Computed values

Crystal & Space group & Case & Method & Remark & Result \\
\hline
zirconium aluminum chromium oxide Zr$_6$AlCrO$_2$ & Amm2, no. 38 & - & DFT-r2SCAN & - & theoretical density 6.480 g/cm³; mean nearest-neighbour distance 2.395 Å; a-axis length 8.830 Å; cell length b 3.351 Å; cell parameter along the c axis 11.40 Å; average distance between Al and its 8 nearest neighbours 2.876 Å \\
SrCa2Cu2 & P4/mbm & - & DFT-PBEsol & - & electronic density of states near the Fermi level (within about 0.4 eV) 0.704 states/eV per atom \\
intermetallic Ag$_2$CuSn & P4/mmm, no. 123 & - & HISS & - & electronic density of states near the Fermi level (within about 0.4 eV) 0.250 states/eV per atom \\
Au2Cu & I4/mmm & - & SevenNet-0 (machine-learned potential) & - & E$_{form}$ -0.04 eV atom⁻¹ \\
calcium magnesium selenide CaMg$_5$Se$_6$ & C2/m, no. 12 & (010) face, slab thickness = 17.6 Å & DFT-PBEsol & - & electron affinity (EA) 4.04 eV \\
intermetallic TiAl & P3m1, no. 156 & Hf$_{\mathrm{Ti}}$ defect (site 1 of 5), 1 in every 20 substituted & r2SCAN+SOC & - & electronic density of states near the Fermi level (within about 0.4 eV) 0.808 states/eV per atom \\
intermetallic MgSc$_3$Ni$_8$ & Cm, no. 8 & Co$_{\mathrm{Ni}}$ defect (site 1 of 4), 1 in every 24 substituted & DFT-r2SCAN & doubtful & net spin magnetic moment per cell 2.332 μ_B \\
Mg2NiSi & P63/mmc & (10-10) surface, 7.1 Å film & v2-sregTM & - & computed VBM–CBM gap 0.00 eV \\
scandium indium aluminum nitride ScIn$_2$AlN$_4$ & I$\bar{4}$, no. 82 & - & DFT-r2SCAN & - & a-axis length 4.798 Å; cell parameter along the c axis 9.611 Å; theoretical density 5.368 g/cm³; mean nearest-neighbour distance 1.995 Å; separation of the closest pair of atoms 1.905 Å \\
Mn2RhGa & F-43m & neutral Ga-on-Mn antisite (next to 4 Mn and 4 Rh), 32-atom cell, from the pure elements & DFT-PBEsol & not the ground state & formation energy E$_f$ -1.26 eV \\
intermetallic MnIrCoAl & F$\bar{4}$3m, no. 216 & (110) face, slab thickness = 10.3 Å & DFT-r2SCAN & - & magnetic moment 1.19 μB/atom \\
La2Cu2Al5Ga & Amm2 & - & DFT-r2SCAN & - & electronic density of states near the Fermi level (within about 0.4 eV) 0.278 states/eV per atom; modulus of rigidity (Hill average) 59.53 GPa; VRH Young's modulus 145.4 GPa; ΔH$_{mix}$ relative to LaCuGa$_3$ (I4mm) and LaCuAl$_3$ (I4mm) -23.08 meV/atom; Voigt-Reuss-Hill Poisson ratio ν$_{VRH}$ 0.221; aggregate compressional wave velocity V$_P$ 5.654 km s⁻¹ \\
M'-type GdO$_4$Ta & - & - & RS-DDH & - & computed maximum bandgap in the neighbourhood of the Fermi energy 6.026 eV; computed occupied-unoccupied gap 6.026 eV; max. atomic spin moment m$_s$ 6.934 μ_B \\
Rb5H3Cl2 & C2/m & (100) surface, 12.5 Å film & r2SCAN+D3(BJ)-ATM+SOC & doubtful: it includes the strain energy of another functional's geometry & surface energy per unit area 0.34 J m-2 \\
C15 TaV2 & Fd-3m & Ag substituting for V, 1 in 16 & DFT-PBEsol & - & electronic density of states near the Fermi level (within about 0.4 eV) 0.861 states/eV per atom \\
F$_6$Rb$_3$Sb & R3, no. 146 & Zn$_{\mathrm{Sb}}$ defect, 1 in every 4 substituted & vdW-DF2 & - & net spin magnetic moment per cell 0.999 μ_B; max. atomic spin moment m$_s$ 0.086 μ_B \\
Ti10Ge7 & P-31m & Mn substituting for Ti (site 2 of 3), 1 in 20 & DFT-r2SCAN & - & electronic density of states near the Fermi level (within about 0.4 eV) 0.636 states/eV per atom; spin polarization near the Fermi level 3.36 %; net spin magnetic moment per cell 1.25 μ_B; max. atomic spin moment m$_s$ 3.378 μ_B \\
barium strontium nickel oxide BaSrNi$_2$O$_6$ & P$\bar{6}$m2, no. 187 & - & DFT-PBEsol & - & volume 12.3 A^3/atom \\
rubidium lithium vanadium sulfide Rb$_2$LiVS$_4$ & Fddd, no. 70 & (010) face, slab thickness = 6.5 Å & CHGNet 0.3.0+D3(BJ) (machine-learned potential) & - & surface energy per unit area 0.25 J m-2 \\
intermetallic La$_3$Cu & P4/mmm, no. 123 & (110) face, slab thickness = 7.7 Å & DFT-r2SCAN & - & mean nearest-neighbour distance 3.151 Å; extent of the slab's atomic coordinates along the surface normal 5.158 Å; separation of the closest pair of atoms 2.985 Å \\
PdPt3O2Cl4 & C2/m & - & DFT-r2SCAN & - & theoretical density 6.961 g/cm³; mean nearest-neighbour distance 2.146 Å; a-axis length 11.67 Å; cell length b 6.501 Å; cell parameter along the c axis 6.480 Å; interaxial angle β in the conventional cell 122.9 degrees \\
magnesium rhodium tin germanide Mg$_2$Rh$_4$SnGe & P4/mmm, no. 123 & - & OFR2 & - & electronic density of states near the Fermi level (within about 0.4 eV) 0.445 states/eV per atom \\
Ta3Mo5 & R3m & - & DFT-HSE06 & - & electronic density of states near the Fermi level (within about 0.4 eV) 0.506 states/eV per atom \\
intermetallic Mg$_7$ScRh$_2$Ag$_6$ & I4mm, no. 107 & - & PET-MAD-S 1.6 (machine-learned potential) & - & volume 17.3 A^3/atom \\